LaYTeO$_6$ (P$\bar{3}$1c) was studied in DFT-r2SCAN, where its theoretical bandgap equals 4.1 eV.
MgCr$_2$O(PO$_4$)$_2$ (Pnma) was studied in r²SCAN+U, where its formation energy equals -2.6 eV/atom.
Within DFT-r2SCAN, chromium platinum antimonide (CrPt$_6$Sb) (P4/mmm) is found to have an average volume per atom of 16 Å³ per atom.
Within DFT-r2SCAN, IrPdAl2 (P4/mmm) is found to have a zz component of the Pd electric-field-gradient tensor in its principal axis system of 2.27 ×10²¹ V/m², an asymmetry parameter η of the Pd EFG tensor of 0.00, an absolute value of the nuclear quadrupole coupling constant of palladium of 36.3 MHz, a highest NQR transition frequency for Pd of 10.9 MHz, a zz component of the Al electric-field-gradient tensor in its principal axis system of -0.27 ×10²¹ V/m² and an asymmetry parameter η of the Al EFG tensor of 0.00.